Calculated properties

Within r2SCAN meta-GGA, a neutral N-site vacancy in δ-tantalum nitride (Fm-3m) (nitrogen-rich environment) (remark: Another defect let the crystal relax to a form that is 58 meV per atom lower, so the crystal is unstable at 0 K, and these numbers are for the undistorted form) is found to have an energy of formation of -0.87 eV.
Within r²SCAN+U, a neutral vanadium-site vacancy in vanadyl selenite (VO(SeO3)) (P21/c) (vanadium-rich environment) is found to have an energy of formation of 8.56 eV.
A neutral Sr vacancy in SrMgIn3 (I-4m2) (Sr-rich) was studied in r2SCAN meta-GGA, where its energy of formation equals 2.63 eV.
A neutral Ge-site vacancy in Ge7SnTe8 (R3m) (3a site (0, 0, 0.5), Ge-rich conditions) was studied in r²SCAN+rVV10, where its energy of formation equals -0.16 eV.
Within r2SCAN meta-GGA, a neutral Si-site vacancy in Al3Co3Si4 (Im-3m) (silicon-rich environment) is found to have an energy of formation of 2.35 eV.
A neutral O vacancy in hexagonal InGaO3 (P63/mmc) (site 4f at 1/3 2/3 0.09, O-rich) was studied in r2SCAN meta-GGA, where its energy of formation equals 4.66 eV.
A neutral Ir-site vacancy in Ir2Si2Sm3 (Cmcm) (Ir-rich chemical potential, lattice site 4c, frac. coords. [0, 0.32, 0.25]) was studied in r2SCAN meta-GGA, where its energy of formation equals 2.51 eV.
A neutral O-site vacancy in Al6Ca4O12Te (I-43m) (oxygen-rich environment) was studied in r2SCAN meta-GGA, where its energy of formation equals 6.40 eV.
Within r²SCAN+U, a neutral O-site vacancy in kotoite-type cobalt orthoborate (Wyckoff site 8h, x = 0.2, y = 0.71, z = 0.36, oxygen-rich growth) is found to have an energy of formation of 6.09 eV.
A neutral Se-site vacancy in palladium(II) selenide (PdSe) (P42/m) (selenium-rich environment) was studied in r2SCAN meta-GGA, where its energy of formation equals 2.96 eV.
Within r2SCAN meta-GGA, a neutral O vacancy in Cu5SnO4(BO3)2 (P21/c) (site 4e at 0.09 0.11 0.41, O-rich) is found to have an energy of formation of 3.11 eV.
Within r²SCAN+U+rVV10, a neutral Cr-site vacancy in chromium pentafluoride (CrF5) (Pbcm) (chromium-rich environment) is found to have an energy of formation of 13.80 eV.